PdFe8Pt3 (P2/m)
functional: PET-OMat-S (machine-learned potential)
lowest optical phonon frequency at Γ (imaginary shown as negative): 52.42 cm-1

BaEuAg2Cu2Ge4 (C222)
functional: r²SCAN
lowest optical phonon frequency at Γ (imaginary shown as negative): 43.07 cm-1

RhAg3Cu4 (P2/m)
functional: PBEsol
lowest optical phonon frequency at Γ (imaginary shown as negative): 49.35 cm-1

Cd4Sb2Se (I4/mmm)
functional: PET-OMAD-S (machine-learned potential)
lowest optical phonon frequency at Γ (imaginary shown as negative): -55.37 cm-1

InGaCl6 (C2)
functional: rev-vdW-DF2
lowest optical phonon frequency at Γ (imaginary shown as negative): 69.10 cm-1

Mg3WPt12 (P4/mmm)
functional: EAM (force field)
lowest optical phonon frequency at Γ (imaginary shown as negative): 32.52 cm-1

GaAl5As6 (Pmm2), 2 GPa
functional: PBEsol
lowest optical phonon frequency at Γ (imaginary shown as negative): 59.16 cm-1

Rb4IrS4 (C2/m)
functional: r²SCAN
remark: not the ground state
lowest optical phonon frequency at Γ (imaginary shown as negative): 46.60 cm-1

CO2 (Cmce), 1 GPa
functional: r²SCAN+rVV10
lowest optical phonon frequency at Γ (imaginary shown as negative): 76.34 cm-1

Zr4IrZn3 (Pmmm)
functional: PBEsol
lowest optical phonon frequency at Γ (imaginary shown as negative): 62.99 cm-1

SrFeCr2O8 (P-3m1)
functional: PBEsol
lowest optical phonon frequency at Γ (imaginary shown as negative): -44.09 cm-1

V2Al (Cmcm)
functional: HSE06
lowest optical phonon frequency at Γ (imaginary shown as negative): -127.4 cm-1

CaAsP2 (P-1)
functional: PBEsol
remark: doubtful: it relaxed to a cell whose proportions differ from the given one's by over 8%
lowest optical phonon frequency at Γ (imaginary shown as negative): 68.27 cm-1
mean clamped-ion dielectric constant: 14.91
polarization-averaged long-wavelength refractive index: 3.861

Fe5GaAl4 (P4/mmm)
functional: SevenNet-l3i5 (machine-learned potential)
lowest optical phonon frequency at Γ (imaginary shown as negative): 94.32 cm-1

ZnAlNSe (R3m)
functional: optPBE-vdW
lowest optical phonon frequency at Γ (imaginary shown as negative): 97.40 cm-1

Rb2AgCl (Cmcm)
functional: r²SCAN
lowest optical phonon frequency at Γ (imaginary shown as negative): 23.84 cm-1

Ag2HgGeSe3Te (Cm)
functional: PET-OMat-S (machine-learned potential)
lowest optical phonon frequency at Γ (imaginary shown as negative): 21.46 cm-1

ZnTiCl6 (Fm-3m)
functional: r²SCAN
lowest optical phonon frequency at Γ (imaginary shown as negative): -69.72 cm-1

Ga4AlInN6 (Cmmm), uniaxial [001] strain of -0.8%
functional: GFN1-xTB (tight binding)
lowest optical phonon frequency at Γ (imaginary shown as negative): 38.31 cm-1

C12H24N2Te2 (P-1)
functional: rVV10
lowest optical phonon frequency at Γ (imaginary shown as negative): 41.03 cm-1

GaAl4BAs6 (P3m1)
functional: GFN1-xTB (tight binding)
lowest optical phonon frequency at Γ (imaginary shown as negative): 32.12 cm-1

CdPbAs2 (Amm2)
functional: PET-OMAD-S (machine-learned potential)
lowest optical phonon frequency at Γ (imaginary shown as negative): 24.71 cm-1

Hf2LuCo9 (R-3m)
functional: PET-OMat-S (machine-learned potential)
lowest optical phonon frequency at Γ (imaginary shown as negative): 78.10 cm-1

LaAg5S4 (C2/m)
functional: PET-OMAD-S (machine-learned potential)
lowest optical phonon frequency at Γ (imaginary shown as negative): -42.32 cm-1